- cubic Co₆BSn₂ [Fm-3m, No. 225]: SevenNet-0 (machine-learned potential) v_L (polycrystal) 5.378 km s⁻¹, shear sound speed (polycrystalline) 2.363 km s⁻¹, θ_D from elastic constants 345.6 K
- cubic Mg₆Bi₂N [Fm-3m, No. 225]: MACE-MPA-0 (machine-learned potential) v_L (polycrystal) 3.545 km s⁻¹, shear sound speed (polycrystalline) 1.684 km s⁻¹, θ_D from elastic constants 204.9 K
- SrCoRh4P2 [Immm]: PBEsol v_L (polycrystal) 5.648 km s⁻¹, shear sound speed (polycrystalline) 2.924 km s⁻¹, θ_D from elastic constants 396.8 K
- monoclinic vanadium dioxide (VO₂) [C2/m, No. 12]: PBEsol v_L (polycrystal) 7.446 km s⁻¹, shear sound speed (polycrystalline) 3.927 km s⁻¹, θ_D from elastic constants 604.8 K; vs observed: VO2 (P21/c): Debye temperature 750 K